First-principles data

With DFT-r2SCAN, we obtain for the Σ13(431)[-111] symmetric tilt GB in fcc Cu a nearest-neighbour Cu–Cu spacing (minimum) of 2.29 Å.